Simulation summary

Compound & Space group & Case & observed & Theory & Remark & Result \\
\hline
CeNiAl$_4$ & Cmcm, orthorhombic & - & - & r²SCAN & - & enthalpy of formation -0.6 eV per atom \\
ordered Mg$_2$Sn$_{0.5}$Ge$_{0.5}$O$_4$ & Cm, monoclinic & - & - & r²SCAN & - & volume 10 Å³ per atom \\
ordered Hf$_{0.6}$Ti$_{0.4}$SSe & Cm, monoclinic & - & - & rVV10 & - & average DOS within approximately ±0.4 eV of the Fermi level 0.258 states/eV per atom \\
BaAg$_2$SnS$_3$Se & P1, triclinic & P incorporated on the Se sublattice, 1 in 4 & - & HSE & - & substitutional energy 2.0 eV \\
SrAuP & I$\bar{4}$m2, tetragonal & - & - & SOGGA & - & average DOS within approximately ±0.4 eV of the Fermi level 0.239 states/eV per atom \\
IrRh$_2$ & - & thin (001)-oriented layer, about 11 Å thick & - & rMS-RPBEl & - & theoretical band gap 0.0 eV \\
ordered InTe$_{0.5}$Se$_{0.5}$ & P$\bar{3}$m1, trigonal & two-dimensional (2D) nanosheet, 2 layers & - & evGW0@r2SCAN & - & theoretical band gap 2.1 eV \\
La$_3$ZnO & Imma, orthorhombic & neutral missing O atom, 30-atom cell, from the pure elements & - & HSE & doubtful: it includes the strain energy of another functional's geometry & energy of formation 6.6 eV \\
CePdGa6 & P4/mmm & Ge substituting for Ga (next to 5 Ga), 1 in 24 & - & r²SCAN & doubtful: the cells may be in different spin or electronic states, so their differences needn't come from the stated change & total spin magnetic moment of the cell 3.946 Bohr magnetons \\
Mo$_2$PtPd$_6$(100) slab & C2/m, monoclinic & 11.0 Å film & - & WC & - & work function 4.5 eV \\
SiO2 & Pmma & neutral O vacancy (site 1 of 4), 36-atom cell & undoped SiO2 (phase not stated): band gap = 9.0 eV (indirect) & HSE & - & theoretical maximum bandgap in the neighbourhood of the Fermi energy 6.644 eV; theoretical E$_{gap}$ (HOMO-LUMO) 6.644 eV \\
Sr$_2$ScO$_3$F & P4/nmm, tetragonal & neutral missing Sr atom (5-fold site), 28-atom cell & - & r2SCAN+D3(BJ)-ATM & - & total spin magnetic moment of the cell 1.995 Bohr magnetons; maximum site-projected spin moment 0.289 Bohr magnetons \\
CaCu4Si3 & P4/mmm & Sb substituting for Si (5-fold site), 1 in 12 & - & HSE12 & - & average DOS within approximately ±0.4 eV of the Fermi level 0.248 states/eV per atom \\
ZrCuGe & I4/mmm & - & - & GGA-PBEsol & - & enthalpy of formation -0.7 eV per atom \\
Mg$_3$Y$_2$(110) slab & P4/mmm, tetragonal & 7.9 Å film & - & r²SCAN & - & average DOS within approximately ±0.2 eV of the Fermi level 1.001 states/eV per atom \\
Ga$_2$S$_2$Te & I4$_1$md, tetragonal & Fe incorporated on the Ga sublattice, 1 in 16 & - & GW (G₀W₀@r2SCAN) & - & theoretical maximum bandgap in the neighbourhood of the Fermi energy 2.378 eV; theoretical E$_{gap}$ (HOMO-LUMO) 2.378 eV \\